Computed values

ordered Sc₀.₇₅Al₀.₂₅N (Pm3̄m), pressurized to 10 GPa by WC -> V/N 10.2 Å3/atom
AuRh₃ (P6̄m2) by PBEsol -> ΔHf 0.15 eV atom⁻¹
In₃P₂As (I4̄m2) by r2SCAN -> hole eff. mass (directional harmonic avg.) 0.129 m₀
LiCuSc2Se4 (I-42m) by HSE06 -> computed energy band gap 2.65 eV
CsLiTeCl₆ (P312) by r²SCAN+D4 -> ΔHf -1.43 eV atom⁻¹
Li₂GaAlO₄ (I4̄) by PET-MAD-S 1.6 (machine-learned potential) -> bulk elastic modulus 101 GPa
Hf₂GeTiO₈ (Cmm2) by PBEsol -> computed Eg^dir 2.126 eV
Ba3PdAs4 (Immm) by SCAN -> electronic density of states near the Fermi level (within about 0.2 eV) 0.228 states/eV per atom
Cd₃InGa₂Sb₃S₃ (Cm) by PBEsol -> V/N 27.6 Å3/atom
Bi2O2Se (Immm) by TPSSh -> computed energy band gap 1.35 eV
Hf₂MoSiC₄ (P3m1) by r2SCAN (remark: without LO-TO splitting) -> maximum zone-center phonon frequency (no LO-TO splitting) 782 1/cm
Rh₂CuSi (P4/mmm) by sX-LDA -> computed energy band gap 0.00 eV
MoTaW₄ (Cmmm) by r2SCAN -> electronic density of states near the Fermi level (within about 0.2 eV) 0.364 states/eV per atom
La2YAlN (P4/mmm) by r2SCAN -> ΔHf -0.94 eV atom⁻¹
ZrZn₃ (P6₃/mmc) by vdW-DF-cx -> computed energy band gap 0.00 eV
RuPt₃ (I4/mmm) by r2SCAN -> V/N 14.8 Å3/atom
Ta₃NbAs₄O₄ (P1) by optPBE-vdW -> ΔHf -1.35 eV atom⁻¹
Al4NP2Bi (Pmm2) by HSE06 -> computed energy band gap 0.00 eV
Ca₃N₂ (calcium nitride) (P3̄m1), (101̄0)-plane biaxial strain: +2.4%, cell clamped out of plane by PBEsol -> lowest zone-center optical phonon frequency (negative if imaginary) 102.4 1/cm
BaSb₂Te₄ (R3̄m) by LDA -> computed Eg^dir 0.259 eV
anti-ThCr2Si2-type La₂BiO₂, under +2.25% shear between [001] and [100] by PBEsol (remark: without LO-TO splitting) -> maximum zone-center phonon frequency (no LO-TO splitting) 435 1/cm
Mo₄Ru (I4/m) by r²SCAN+SOC -> electronic density of states near the Fermi level (within about 0.2 eV) 0.911 states/eV per atom
Rh₂PdZn₃ (P4/mmm) by HSE06 -> ΔHf -0.63 eV atom⁻¹
YCuP (P6̄m2) by SevenNet-0 (machine-learned potential) -> elastic constant C44 22.83 GPa, Poisson's ratio from the Hill-averaged bulk and shear moduli 0.331, isotropic aggregate VP 4.548 km s⁻¹, polycrystalline transverse sound velocity 2.287 km s⁻¹, ΘD (elastic) 292.5 K